Computed values

With DFT-r2SCAN, we obtain for the (010) surface plane of RaAu (space group Cmcm) a work function of 2.19 eV.